DFT results

Crystal  Symmetry  Case  Functional  Remark  Result
Y3SnC  Pm-3m  r2SCAN structure  r2SCAN+SOC + Boltzmann transport with a constant mean free path  the same calculation in r2SCAN missed its lab check  1/(e·abs(mean R$_H$)) at 295 K 0.895 ×10²² cm⁻³; μ$_{Hall}$/ℓ (T = 295 K, MFP ℓ in nm) 3.09 cm2/V·s
YPt2Si2  P4/nmm  r2SCAN structure  HSE06 + Boltzmann transport with a constant mean free path  the same calculation in r2SCAN missed its lab check  1/(e·abs(mean R$_H$)) at 295 K 5.31 ×10²² cm⁻³; μ$_{Hall}$/ℓ (T = 295 K, MFP ℓ in nm) 0.957 cm2/V·s
orthorhombic LuNiAl$_4$  Cmcm  r2SCAN structure, axes a < c < b  LAK + Boltzmann transport with a constant mean free path  the same calculation in r2SCAN missed its lab check; so anisotropic that a polycrystal's value can lie far from the mean  1/(e·abs(mean R$_H$)) at 295 K 4.00 ×10²² cm⁻³; μ$_{Hall}$/ℓ (T = 295 K, MFP ℓ in nm) 0.960 cm2/V·s
tetragonal Zr$_2$Ni$_2$Sn  P4/mbm  r2SCAN structure  HSE06 + Boltzmann transport with a constant mean free path  the same calculation in r2SCAN missed its lab check; the mean Hall coefficient's sign depends on the scattering that is assumed; so anisotropic that a polycrystal's value can lie far from the mean  1/(e·abs(mean R$_H$)) at 295 K 1.61 ×10²² cm⁻³